formula, space group, method, result
O1 Sr2 Te1, P4/nmm, DFT (r2SCAN), volume 31.2 A^3/atom
Ag1 Cd2 In1 S4, I-42m, DD-RSH-CAM with spin-orbit coupling, theoretical bandgap 2.28 eV